IrCu3Al5 [Imm2], (010) surface, 13.0 Å film / PBEsol (remark: doubtful: the k-mesh, or the interpolation on it, may be too coarse) / D(E) averaged from about 0.2 eV below to about 0.2 eV above E<sub>F</sub>: 0.338 states/eV per atom